Calculated properties

Formula	Symmetry	Case	Method	Remark	Result
triclinic CuInSnTe2Se2	#1	-	revTPSS	doubtful: it includes the strain energy of another functional's geometry	formation energy from the elements -0.25 eV/atom
IrCo	R3m	-	MGGAC	not the ground state	DOS near EF (about ±0.4 eV) 0.950 states/eV per atom; spin polarisation in the vicinity of the Fermi level -38.63 %; maximum spin magnetic moment on a single atom 2.155 Bohr magnetons
(11-20)-oriented rhombohedral Ru3Rh3Co2 surface	#166	6.6 Å thin film	r2SCAN meta-GGA	doubtful	work function φ 4.43 eV
monoclinic W2Se3Te	#10	2D sheet, 1 monolayer	HSE06+D3(BJ)	doubtful	conduction band minimum below the vacuum level 3.67 eV
Zn2CdS3	Cmc21	(110) surface, 17.5 Å film	DFT (PBEsol)	-	conduction band minimum below the vacuum level 4.03 eV
rhombohedral Ti2Fe3Sb2	#160	-	PBE0	-	calculated widest DOS gap near the Fermi level EF 2.437 eV; calculated HOMO-LUMO gap 2.437 eV
(100)-oriented tetragonal WRh3 surface	#139	3.8 Å thin film	HSE06 hybrid DFT	-	calculated E_gap 0.00 eV
orthorhombic ScAuSnS4	#74	-	MACE-MPA-0+D3(BJ) (machine-learned potential)	-	Hill shear modulus 18.21 GPa; E_VRH 51.26 GPa; highest Γ-point phonon frequency of the simulation cell 365.8 cm-1; ν_VRH 0.407; aggregate compressional wave velocity VP 4.647 km/s; transverse wave speed cT in a polycrystalline solid 1.839 km/s